Computed values

| Formula | System | Theory | Remark | Result |
|---|---|---|---|---|
| Pd_Ta in a-TaN | average over sites | r²SCAN | not checked against measurements; a learned potential made the glass; some hops differ from the host atom's; only 2 sites gave a value; sites were chosen for an easy hop of the host's atom | binding energy to a neighbouring Ta vacancy (positive if they attract) 0.34 eV |
| Ru_Ta in a-Ni50Ta50 | average over sites | r²SCAN | not checked against measurements; a learned potential made the glass; only 2 sites gave a value; sites were chosen for an easy hop of the host's atom | binding energy to a neighbouring Ta vacancy (positive if they attract) -0.55 eV; barrier to hop into a neighbouring Ta vacancy 0.71 eV |
| Sn_Ta in a-Ta75Si25 | average over sites | r²SCAN | not checked against measurements; a learned potential made the glass; only 2 sites gave a value; sites were chosen for an easy hop of the host's atom | binding energy to a neighbouring Ta vacancy (positive if they attract) 0.28 eV |
| Pt on Ta's site in amorphous Ta4N5 | mean over sites | r²SCAN | not checked against measurements; a learned potential made the glass; some hops don't start from their lowest state; some hops differ from the host atom's; sites were chosen for an easy hop of the host's atom | binding energy to a neighbouring Ta vacancy (positive if they attract) -0.29 eV |
| Mo_Ta in a-Ta50C25N25 | average over sites | RPBE on r2SCAN geometries | not checked against measurements; a learned potential made the glass; sites were chosen for an easy hop of the host's atom | binding energy to a neighbouring Ta vacancy (positive if they attract) -0.15 eV |
| Ti on Ta's site in amorphous Cu50Ta50 | mean over sites | r²SCAN | not checked against measurements; a learned potential made the glass; only 2 sites gave a value; sites were chosen for an easy hop of the host's atom | binding energy to a neighbouring Ta vacancy (positive if they attract) 0.11 eV; barrier to hop into a neighbouring Ta vacancy 0.21 eV |
| Y_Ta in a-TaN | average over sites | r²SCAN | not checked against measurements; a learned potential made the glass; some hops don't start from their lowest state; sites were chosen for an easy hop of the host's atom | binding energy to a neighbouring Ta vacancy (positive if they attract) 0.89 eV |
| Cu_Ta in a-TaC | average over sites | r²SCAN | not checked against measurements; a learned potential made the glass; some hops differ from the host atom's; only 1 site gave a value; sites were chosen for an easy hop of the host's atom | binding energy to a neighbouring Ta vacancy (positive if they attract) 0.11 eV |
| Mo on Ta's site in amorphous Ta2N | mean over sites | r²SCAN | not checked against measurements; a learned potential made the glass; sites were chosen for an easy hop of the host's atom | binding energy to a neighbouring Ta vacancy (positive if they attract) -0.14 eV; barrier to hop into a neighbouring Ta vacancy 0.50 eV; activation energy of the vacancy hop relative to Ta's own (barrier difference less binding) -0.03 eV |
| Na_Ta in a-Ta50N32O18 | average over sites | r²SCAN | not checked against measurements; a learned potential made the glass; some hops don't start from their lowest state; sites were chosen for an easy hop of the host's atom | binding energy to a neighbouring Ta vacancy (positive if they attract) 0.18 eV |
| Au_Ta in a-Ru50Ta50 | average over sites | PBEsol on r2SCAN geometries | not checked against measurements; a learned potential made the glass; only 2 sites gave a value; sites were chosen for an easy hop of the host's atom | binding energy to a neighbouring Ta vacancy (positive if they attract) 0.08 eV; barrier to hop into a neighbouring Ta vacancy 0.76 eV |
| P_Ta in a-Ta4N5 | average over sites | RPBE on r2SCAN geometries | not checked against measurements; a learned potential made the glass; some hops differ from the host atom's; only 2 sites gave a value; sites were chosen for an easy hop of the host's atom | binding energy to a neighbouring Ta vacancy (positive if they attract) 0.52 eV; activation energy of the vacancy hop relative to Ta's own (barrier difference less binding) -0.54 eV |
| Nb_Ta in a-TaN | average over sites | r²SCAN | not checked against measurements; a learned potential made the glass; sites were chosen for an easy hop of the host's atom | binding energy to a neighbouring Ta vacancy (positive if they attract) -0.08 eV; barrier to hop into a neighbouring Ta vacancy 1.56 eV; activation energy of the vacancy hop relative to Ta's own (barrier difference less binding) -0.11 eV |
| Ir_Ta in a-Ir45Ta55 | average over sites | r²SCAN | not checked against measurements; a learned potential made the glass; only 2 sites gave a value; sites were chosen for an easy hop of the host's atom | binding energy to a neighbouring Ta vacancy (positive if they attract) -0.84 eV; barrier to hop into a neighbouring Ta vacancy 0.70 eV |
| Si_Ta in a-Ta36Si14N50 | average over sites | RPBE on r2SCAN geometries | not checked against measurements; a learned potential made the glass; only 1 site gave a value; sites were chosen for an easy hop of the host's atom | binding energy to a neighbouring Ta vacancy (positive if they attract) 0.01 eV; barrier to hop into a neighbouring Ta vacancy 0.91 eV; activation energy of the vacancy hop relative to Ta's own (barrier difference less binding) -0.12 eV |
| Rh on Ta's site in amorphous Ta75Si25 | mean over sites | r²SCAN | not checked against measurements; a learned potential made the glass; sites were chosen for an easy hop of the host's atom | binding energy to a neighbouring Ta vacancy (positive if they attract) 0.06 eV; barrier to hop into a neighbouring Ta vacancy 1.05 eV; activation energy of the vacancy hop relative to Ta's own (barrier difference less binding) 0.50 eV |
| Y_Ta in a-Ta2N | average over sites | PBEsol on r2SCAN geometries | not checked against measurements; a learned potential made the glass; only 2 sites gave a value; sites were chosen for an easy hop of the host's atom | binding energy to a neighbouring Ta vacancy (positive if they attract) 1.37 eV |
| B_Ta in a-Ta2N | average over sites | PBEsol on r2SCAN geometries | not checked against measurements; a learned potential made the glass; some hops don't start from their lowest state; some hops differ from the host atom's; only 2 sites gave a value; sites were chosen for an easy hop of the host's atom | binding energy to a neighbouring Ta vacancy (positive if they attract) -0.10 eV; activation energy of the vacancy hop relative to Ta's own (barrier difference less binding) -0.43 eV |
| K_Ta in a-Ta2N | average over sites | RPBE on r2SCAN geometries | not checked against measurements; a learned potential made the glass; some hops differ from the host atom's; only 1 site gave a value; sites were chosen for an easy hop of the host's atom | binding energy to a neighbouring Ta vacancy (positive if they attract) 2.54 eV |
| Cu_Ta in a-Ta50N32O18 | average over sites | RPBE on r2SCAN geometries | not checked against measurements; a learned potential made the glass; sites were chosen for an easy hop of the host's atom | binding energy to a neighbouring Ta vacancy (positive if they attract) -0.33 eV |
| Au_Ta in a-Ta75Si25 | average over sites | RPBE on r2SCAN geometries | not checked against measurements; a learned potential made the glass; sites were chosen for an easy hop of the host's atom | binding energy to a neighbouring Ta vacancy (positive if they attract) 0.36 eV; barrier to hop into a neighbouring Ta vacancy 0.47 eV; activation energy of the vacancy hop relative to Ta's own (barrier difference less binding) -0.35 eV |
| Ir_Ta in a-TaB2 | average over sites | PBEsol on r2SCAN geometries | not checked against measurements; a learned potential made the glass; some hops differ from the host atom's; sites were chosen for an easy hop of the host's atom | binding energy to a neighbouring Ta vacancy (positive if they attract) 0.02 eV; activation energy of the vacancy hop relative to Ta's own (barrier difference less binding) -1.17 eV |
| Sn_Ta in a-Ta50C25N25 | average over sites | RPBE on r2SCAN geometries | not checked against measurements; a learned potential made the glass; only 1 site gave a value; sites were chosen for an easy hop of the host's atom | binding energy to a neighbouring Ta vacancy (positive if they attract) 0.13 eV; barrier to hop into a neighbouring Ta vacancy 0.09 eV; activation energy of the vacancy hop relative to Ta's own (barrier difference less binding) -0.98 eV |
| K_Ta in a-TaN | average over sites | PBEsol on r2SCAN geometries | not checked against measurements; a learned potential made the glass; some hops differ from the host atom's; some hops don't start from their lowest state; only 2 sites gave a value; sites were chosen for an easy hop of the host's atom | binding energy to a neighbouring Ta vacancy (positive if they attract) 1.57 eV |